HSE06 run on Ta9Sn2Pb intermetallic (space group No. 12) (remark: doubtful) finished: Ta3Sn–Ta3Pb mixing energy (P4/mmm endmembers as reference) = 0.049 meV per atom